DFT results

1. sulfur at the Σ3 (111) coherent twin boundary with a [1-10] tilt axis in fcc copper, solute in place of Cu, solute density per area 1.51 nm⁻²: r2SCAN (remark: the solute's site lies off the boundary plane) nearest-neighbor S-Cu distance (shortest) 2.52 angstrom, Bader-analysis charge state of the sulfur solute (negative = electrons gained) -0.75 e, additional expansion perpendicular to the boundary plane vs. the clean boundary 0.03 angstrom